Simulation summary

r²SCAN gives Cu substituting for Zn (site 3 of 3) in CdZnTe2 (P3m1, trigonal) (1 in 9) (remark: doubtful) a total spin moment per cell of 0.343 Bohr magnetons and a largest atomic spin magnetic moment of 0.079 Bohr magnetons.
r²SCAN predicts that S substituting for Cl in RbVCl3 (P63/mmc, hexagonal) (16.7% S) has a total spin moment per cell of 5 Bohr magnetons and a largest atomic spin magnetic moment of 2.277 Bohr magnetons.
rev-vdW-DF2 gives a neutral vacant Mo site (site 2 of 3) in WMo3S8 (Pmm2, orthorhombic) (24-atom cell) (remark: doubtful: the moment doesn't fit the electron count, so bands are partly filled on this k-mesh) a total spin moment per cell of 1.809 Bohr magnetons and a largest atomic spin magnetic moment of 0.249 Bohr magnetons.
GGA-PBEsol predicts that neutral H at an interstitial site in MgO (Fm-3m, cubic) (32-atom cell) has a total spin moment per cell of 1 Bohr magnetons and a largest atomic spin magnetic moment of 0.404 Bohr magnetons.
r²SCAN predicts that As substituting for O (site 2 of 2) in SiO2 (P6322) (1 in 24) has a total spin moment per cell of 1 Bohr magnetons and a largest atomic spin magnetic moment of 0.309 Bohr magnetons.
GGA-PBE predicts that Si substituting for P in cristobalite-type BPO4 (I-4, tetragonal) (1 in 5) has a total spin moment per cell of 1 Bohr magnetons and a largest atomic spin magnetic moment of 0.167 Bohr magnetons.
GGA-PBEsol predicts that Mn substituting for Sc (site 1 of 2) in Sc4Y3N7 (C2/m, monoclinic) (1 in 12) (remark: doubtful: the moment doesn't fit the electron count, so bands are partly filled on this k-mesh) has a total spin moment per cell of 2.667 Bohr magnetons and a largest atomic spin magnetic moment of 2.413 Bohr magnetons.
rSCAN gives P substituting for C (5-fold site) in rhombohedral Al4C3 (R-3m) (1 in 12) (remark: doubtful) a total spin moment per cell of 0.107 Bohr magnetons and a largest atomic spin magnetic moment of 0.004 Bohr magnetons.
GGA-PBEsol gives N substituting for O in rhombohedral BaTiO3 (16.7% N) a total spin moment per cell of 1 Bohr magnetons and a largest atomic spin magnetic moment of 0.611 Bohr magnetons.
mBJ gives a neutral vacant I site (site 1 of 3) in NaAlI4 (Pnma, orthorhombic) (24-atom cell) a total spin moment per cell of 1 Bohr magnetons and a largest atomic spin magnetic moment of 0.193 Bohr magnetons.
r²SCAN gives a neutral S-on-Cu antisite defect in CuCrS2 (R3m, rhombohedral) (28-atom cell) a total spin moment per cell of 20 Bohr magnetons and a largest atomic spin magnetic moment of 3.000 Bohr magnetons.
HSE predicts that Bi substituting for Ca (next to 2 Se and 4 Te) in Ca4Te3Se (Pm-3m, cubic) (25% Bi) (remark: doubtful) has a total spin moment per cell of 0.325 Bohr magnetons and a largest atomic spin magnetic moment of 0.127 Bohr magnetons.